[LDA] Mg3Au2Zn2 (Cmmm), (110) surface, 11.9 Å film (remark: doubtful: it includes the strain energy of another functional's geometry): γ_surf = 1.26 J/m²
[r2SCAN] AgAuPdSc (I-4m2), (100) slab, t_film = 4.0 Å: γ_surf = 1.35 J/m²
[r²SCAN+rVV10] MoWVGe6 (Fmm2), (100) slab, t_film = 9.3 Å (remark: doubtful: it includes the strain energy of another functional's geometry): γ_surf = 1.95 J/m²
[r²SCAN+rVV10] ZrS2 (zirconium disulfide) (P21/m), (100) slab, t_film = 14.4 Å: γ_surf = 0.41 J/m²